Computed values

formula  space group  system  functional  remark  result
orthorhombic MgSiN2  Pna21  (210) surface  r²SCAN  may be polar  surface energy γ 2.33 J/m^2
Hf3Au4In5  P-43m  -  r²SCAN  -  crystal density 11.65 g cm⁻³; E_hull (compound itself excluded from the hull) 61 meV atom⁻¹; cohesive energy 4.14 eV per atom; total density of states (TDOS) at E_F 0.46 per eV per atom
Ag3GaSiO5  Pna2_1  -  r²SCAN  -  calculated VBM–CBM gap 0.71 eV
LiCdIn3Bi4  P-43m  -  r2SCAN+rVV10  -  shear modulus 15 GPa; elastic modulus (E) 40 GPa